DFT results

1. bare W(110), reaction Hf(MeCp)2Me2 → C14H19Hf* + H* (by C-H scission; Hf(MeCp)2Me2 = dimethylbis(methylcyclopentadienyl)hafnium) at a full inhibitor layer of butanethiol (bound by BuSH → C4H9S* + ½ H2; 6.1 per nm²), less one molecule per cell,, 1.48 nm² cell, gas at 10 Pa: transition-state theory on r²SCAN+rVV10 (remark: not checked against measurements; the reference layer relaxed to a lower form; with estimated vibrations) Ea(from adsorbed state, 250 °C) in the Arrhenius rate law 1.95 eV, log10 of the first-order pre-exponential factor for reaction of the adsorbed species in s⁻¹ at 250 °C 11.3, log10 of the first-order rate constant for reaction of the adsorbed species, in s⁻¹, at 250 °C -7.4, log10 of the probability of reaction per gas-surface collision at 250 °C -20.6
2. clean TiN(100), reaction Mo(CO)6 → Mo(CO)5* + CO*, 1.16 nm² slab cell, gas phase at 10 Pa: transition-state theory on optB88-vdW//r²SCAN+rVV10 (remark: r2SCAN+rVV10 missed its lab check on sticking probabilities; a higher saddle may lie on the way; an unconfirmed saddle) Ea(from adsorbed state, 250 °C) in the Arrhenius rate law 0.51 eV, log10 of the first-order rate constant for reaction of the adsorbed species, in s⁻¹, at 250 °C 8.8, log10 kr (reverse reaction, kr in s⁻¹) at 250 °C 1.5, log10 of the site-normalized forward reaction rate in s⁻¹ at 250 °C, treating the reaction as irreversible 4.1
3. amorphous SiO2 with 4.1 OH per nm², carrying the product of O-H* + CoCp2 → O-Co(C5H5)* + CpH, reaction Co(C5H5)* + H2 → CoH* + CpH, 1.45 nm² cell, gas at 10 Pa: transition-state theory on optB88-vdW//r²SCAN+rVV10 (remark: not checked against measurements; a spin crossing wasn't calculated; one patch of a glass that a learned potential made; the precursor's own reaction is doubtful; the slab has a lower form) Ea(from adsorbed state, 250 °C) in the Arrhenius rate law 0.72 eV, log10 of the first-order rate constant for reaction of the adsorbed species, in s⁻¹, at 250 °C 5.2, log10 kr (reverse reaction, kr in s⁻¹) at 250 °C 11.8, log10 of the site-normalized forward reaction rate in s⁻¹ at 250 °C, treating the reaction as irreversible 1.6
4. amorphous HfO2 with 6.7 OH per nm², reaction Hf(NMe2)4 → HfC8H24N4(H)* (in which the surface's O-H bond parts, with what it took from the surface in brackets; Hf(NMe2)4 = tetrakis(dimethylamido)hafnium) at a full inhibitor layer of pinacolborane (bound by HBpin + H* → BC6H12O2* + H2; 3.3 per nm²), 1.19 nm² cell, gas at 10 Pa: transition-state theory on optB88-vdW//r²SCAN+rVV10 (remark: not checked against measurements; a higher saddle may lie on the way; one patch of a glass that a learned potential made; with estimated vibrations) Ea(from adsorbed state, 250 °C) in the Arrhenius rate law 3.28 eV, log10 of the first-order rate constant for reaction of the adsorbed species, in s⁻¹, at 250 °C -21.7, log10 kr (reverse reaction, kr in s⁻¹) at 250 °C 3.8, log10 of the site-normalized forward reaction rate in s⁻¹ at 250 °C, treating the reaction as irreversible -28.8